| Compound | Space group | Method | Enthalpy of formation [eV per atom] |
|---|---|---|---|
| Ir3Fe10Y5 | C2/m | PBE | -0.3 |